Q: What does B2GP-PLYP-D3(BJ)//ωB97X-D3(BJ) give for gaseous WHCl4 (name: tetrachlorohydridotungsten) (remark: not checked against measurements)?
A: The vertical ionization energy is 8.16 eV, the adiabatic ionization energy is 8.00 eV, the vertical electron affinity is 2.35 eV, the adiabatic electron affinity is 3.00 eV and the anion vertical detachment energy is 3.45 eV.

Task: estimate the ωB97M-V//ωB97X-D3(BJ) result for gaseous RuCp(SiH3)(CO)2 (name: dicarbonyl(cyclopentadienyl)(silyl)ruthenium) (remark: not checked against measurements).
Answer: vertical ionization energy 8.38 eV, adiabatic ionization energy 7.78 eV, adiabatic electron affinity 0.23 eV and anion vertical detachment energy 1.37 eV

Q: What does ωB97M-V//ωB97X-D3(BJ) give for gaseous TaF5(OH2) (name: aquapentafluorotantalum) (remark: not checked against measurements; probably too low, as the hole spreads too widely)?
A: The vertical ionization energy is 14.11 eV.

Task: estimate the ωB97M-V//ωB97X-D3(BJ) result for gaseous BCl2(OiPr) (name: dichloro(isopropoxy)borane) (remark: not checked against measurements).
Answer: vertical ionization energy 11.15 eV and adiabatic ionization energy 10.37 eV